DFT results

We ran mTASK on Mg$_{4}$SrS$_{3}$O$_{2}$ in Cm, no. 8 and found that its average electron effective mass is 0.44 m_0.
We ran r2SCAN on NaCl-type cesium fluoride (biaxially strained by +2.25% in the (001) plane, cell otherwise fixed) and found that its average electron effective mass is 0.43 m_0.
We ran rVV10 on CdHgSb4S8 in C2/m and found that its average electron effective mass is 0.26 m_0.
When Zn$_{7}$MgSSe$_{7}$ in P3m1, no. 156 is calculated with EV93, the average electron effective mass is 0.17 m_0.
We ran HSE12s on Sr$_{2}$LiAsO in P4/mmm, no. 123 and found that its average electron effective mass is 0.23 m_0.
We ran PBEsol on Au$_{4}$K$_{2}$Rb$_{2}$SeS$_{3}$ in Imm2, no. 44 and found that its average electron effective mass is 0.40 m_0.
When ZnAgCuSiSTe$_{3}$ in P1, no. 1 is calculated with PBEsol (remark: doubtful: the gap is so narrow that the bands may be inverted), the average electron effective mass is 0.08 m_0.
When AgBiSrSe$_{3}$ in Cmcm, no. 63 is calculated with r2SCAN, the average electron effective mass is 0.30 m_0.
When AuAg$_{3}$CsRbAs$_{2}$ in Cm, no. 8 is calculated with HISS+SOC, the average electron effective mass is 0.31 m_0.
When Cd$_{4}$AsP$_{7}$ in P2, no. 3 is calculated with GLLB-SC, the average electron effective mass is 0.29 m_0.
When CsRb$_{2}$TeH in P4/mmm, no. 123 is calculated with LDA, the average electron effective mass is 0.38 m_0.
When InNa$_{3}$I$_{2}$Cl$_{4}$ in P$\bar{1}$, no. 2 is calculated with r2SCAN+D3(BJ)-ATM, the average electron effective mass is 0.71 m_0.
We ran optB88-vdW on ordered In0.75Ga0.25Te0.25Se0.25S0.5 in Pm (remark: doubtful) and found that its average electron effective mass is 0.23 m_0.
We ran mTASK on AlCoMnTa in F$\bar{4}$3m, no. 216 and found that its average electron effective mass is 1.01 m_0.
When CdIn2SiP4 in I-42m is calculated with r2SCAN+rVV10, the average electron effective mass is 0.16 m_0.
We ran TASK on AlInBSb$_{3}$ in Pmn2$_{1}$, no. 31 and found that its average electron effective mass is 0.07 m_0.